Q: What does PBEsol give for the Ca-La-Ni-Ga compound CaLa2Ni4Ga2 (C2/m) (under +1.5% shear between [001] and [010])?
A: The calculated E_gap is 0.00 eV.

Task: estimate the PBEsol result for In2Ga2N3As (P3m1) (+1.6% strain along the [0001] axis, no transverse cell relaxation).
Answer: calculated E_gap 0.00 eV

Task: estimate the LDA result for C26H18N4Ni (Cmc2_1).
Answer: CBM effective mass 2.25 m₀

Q: What does MS-B86bl give for C12H8Br2AgN4 (P-1) (remark: doubtful: a missing or small moment may come from starting with too little spin, or none)?
A: The DOS within ~0.4 eV of EF is 0.104 states/eV per atom.

Q: What does HSE06 give for Hf4SnS4Se6 (P3m1) (uniaxial strain ε = +2% along [1-100])?
A: The calculated smallest valence-to-conduction band gap at the same k-point is 1.696 eV.

Task: estimate the PET-OMat-S (machine-learned potential) result for the Mn-Pd-Pt compound Mn4Pd4Pt5 (I4/m) (remark: without LO-TO splitting).
Answer: ω_max(Γ) 217 cm-1

Q: What does r2SCAN give for the calcium cadmium oxide Ca3CdO4 (Pmmm)?
A: The median energy of optical transitions is 8.769 eV.

Task: estimate the MACE-MPA-0 (machine-learned potential) result for the Co-Pd-Fe compound Co2PdFe4 (I4mm) (under biaxial strain of -0.8% in the (110) plane).
Answer: strain energy per atom 1.728 meV per atom and average of the two in-plane principal stresses (tension taken as positive) -2.847 GPa